r²SCAN+rVV10 predicts that ZnAg2Cl6 (C2, no. 5) has a width of the clear window above the lowest plasmon of 2.51 eV, a width of the hyperbolic range of photon energy of 2.06 eV, a chroma C* of 20, a lightness L* of 67, a redness a* of -5 and a yellowness b* of 19. r²SCAN+rVV10 predicts that LuHCl (P4/nmm, no. 129) has a width of the clear window above the lowest plasmon of 0.20 eV, a width of the hyperbolic range of photon energy of 0.07 eV, a chroma C* of 9, a lightness L* of 65, a redness a* of -5 and a yellowness b* of -8. DFT-r2SCAN gives BaI2F (P4/nmm) a width of the clear window above the lowest plasmon of 2.84 eV, a width of the hyperbolic range of photon energy of 2.27 eV, a chroma C* of 56, a lightness L* of 79, a redness a* of -11 and a yellowness b* of 55. r²SCAN+rVV10 gives NbSeS (P63mc) a width of the clear window above the lowest plasmon of 0.54 eV, a width of the hyperbolic range of photon energy of 0.07 eV, a chroma C* of 6, a lightness L* of 64, a redness a* of 1 and a yellowness b* of -6. DFT-r2SCAN predicts that TaSeS (P63mc) has a width of the clear window above the lowest plasmon of 0.63 eV, a width of the hyperbolic range of photon energy of 0.35 eV, a yellowness b* of -3, a least plasma energy over polarisations of 0.80 eV, a transmittance of daylight through a film 200 nm thick of 2 % and a plasmonic quality −ε1/ε2 at 633 nm of 0.00. DFT-r2SCAN gives NiKSe2 (R-3m, no. 166) a width of the clear window above the lowest plasmon of 0.00 eV, a width of the hyperbolic range of photon energy of 0.21 eV, a chroma C* of 12, a lightness L* of 70, a redness a* of -6 and a yellowness b* of 11. r²SCAN+rVV10 predicts that GaAgCl5 (I-4, no. 82) has a width of the clear window above the lowest plasmon of 2.60 eV, a width of the hyperbolic range of photon energy of 1.79 eV, a chroma C* of 36, a lightness L* of 49, a redness a* of 15 and a yellowness b* of 33. r²SCAN+rVV10 gives BaPoI (P4/nmm, no. 129) a width of the clear window above the lowest plasmon of 1.03 eV, a width of the hyperbolic range of photon energy of 2.03 eV, a chroma C* of 58, a lightness L* of 73, a redness a* of 8 and a yellowness b* of 58. r²SCAN+rVV10 predicts that Li4AgI (R-3m) has a width of the clear window above the lowest plasmon of 0.00 eV, a width of the hyperbolic range of photon energy of 0.84 eV, a chroma C* of 26, a lightness L* of 84, a redness a* of -1 and a yellowness b* of 26. DFT-r2SCAN predicts that TaS2 (P63/mmc, no. 194) has a width of the clear window above the lowest plasmon of 0.86 eV, a width of the hyperbolic range of photon energy of 0.40 eV, a chroma C* of 3, a lightness L* of 59, a redness a* of 1 and a yellowness b* of -2. r²SCAN+rVV10 gives LuNa2O2 (R-3m, no. 166) a width of the clear window above the lowest plasmon of 3.23 eV, a width of the hyperbolic range of photon energy of 1.86 eV, a chroma C* of 53, a lightness L* of 61, a redness a* of 27 and a yellowness b* of 46. DFT-r2SCAN gives GaSrN (P4/nmm, no. 129) a width of the clear window above the lowest plasmon of 0.00 eV, a width of the hyperbolic range of photon energy of 0.31 eV, a chroma C* of 17, a lightness L* of 59, a redness a* of 11 and a yellowness b* of 12. r²SCAN+rVV10 gives Ac2SrTe2Se (Immm, no. 71) a width of the clear window above the lowest plasmon of 0.02 eV, a width of the hyperbolic range of photon energy of 0.00 eV, a chroma C* of 21, a lightness L* of 34, a redness a* of 18 and a yellowness b* of -10. r²SCAN+rVV10 gives BaAs (Fm-3m) a width of the clear window above the lowest plasmon of 0.14 eV, a width of the hyperbolic range of photon energy of 0.00 eV, a chroma C* of 11, a lightness L* of 35, a redness a* of -3 and a yellowness b* of -10. r²SCAN+rVV10 gives PtGaO2 (R-3m) a width of the clear window above the lowest plasmon of 0.00 eV, a width of the hyperbolic range of photon energy of 1.33 eV, a chroma C* of 7, a lightness L* of 61, a redness a* of 7 and a yellowness b* of -2. DFT-r2SCAN gives K3SrNiGe (P4/nmm) a width of the clear window above the lowest plasmon of 0.00 eV, a width of the hyperbolic range of photon energy of 0.00 eV, a chroma C* of 19, a lightness L* of 79, a redness a* of -2 and a yellowness b* of 19. DFT-r2SCAN predicts that SnLi3 (Fm-3m, no. 225) has a width of the clear window above the lowest plasmon of 0.72 eV, a width of the hyperbolic range of photon energy of 0.00 eV, a chroma C* of 67, a lightness L* of 50, a redness a* of 66 and a yellowness b* of -13. r²SCAN+rVV10 gives PbBaI (P4/nmm, no. 129) a width of the clear window above the lowest plasmon of 0.00 eV, a width of the hyperbolic range of photon energy of 1.83 eV, a chroma C* of 27, a lightness L* of 69, a redness a* of 14 and a yellowness b* of 24. r²SCAN+rVV10 predicts that ScHgO2 (R-3m, no. 166) has a width of the clear window above the lowest plasmon of 0.93 eV, a width of the hyperbolic range of photon energy of 0.17 eV, a chroma C* of 10, a lightness L* of 51, a redness a* of -9 and a yellowness b* of -6. r²SCAN+rVV10 gives CuSe (P-6m2, no. 187) a width of the clear window above the lowest plasmon of 0.00 eV, a width of the hyperbolic range of photon energy of 0.28 eV, a chroma C* of 16, a lightness L* of 65, a redness a* of -12 and a yellowness b* of 10. r²SCAN+rVV10 gives Hg3SbO2F6 (R-3m, no. 166) a width of the clear window above the lowest plasmon of 2.25 eV, a width of the hyperbolic range of photon energy of 0.73 eV, a chroma C* of 14, a lightness L* of 22, a redness a* of 8 and a yellowness b* of -11. DFT-r2SCAN gives IrOBr2 (Immm, no. 71) a width of the clear window above the lowest plasmon of 0.00 eV, a width of the hyperbolic range of photon energy of 1.67 eV, a chroma C* of 11, a lightness L* of 73, a redness a* of -4 and a yellowness b* of 10. DFT-r2SCAN gives LiGeSb (F-43m, no. 216) a width of the clear window above the lowest plasmon of 0.26 eV, a width of the hyperbolic range of photon energy of 0.00 eV, a chroma C* of 0.00, a lightness L* of 97, a redness a* of 0.00 and a yellowness b* of 0.00. DFT-r2SCAN predicts that Pd2MgNaSb2 (P-4m2, no. 115) has a width of the clear window above the lowest plasmon of 0.00 eV, a width of the hyperbolic range of photon energy of 0.00 eV, a chroma C* of 61, a lightness L* of 80, a redness a* of 15 and a yellowness b* of 59. r²SCAN+rVV10 gives WC-type OsB a width of the clear window above the lowest plasmon of 0.00 eV, a width of the hyperbolic range of photon energy of 0.00 eV, a chroma C* of 8, a lightness L* of 66, a redness a* of -2 and a yellowness b* of -8.